DFT results

We ran DFT (PBEsol) on Ca-doped, O-deficient tetragonal Hf0.5Zr0.5O2 (P42/nmc) with Ca on 3.12% of cation sites and compensating vacancies on 1.56% of O sites (-3% biaxial strain relative to the polar phase's (001) plane, lowest-energy orientation for this phase, one Zr16Hf15CaO63 SQS cell) (remark: not checked against measurements) and found that its mean optical dielectric constant is 5.32.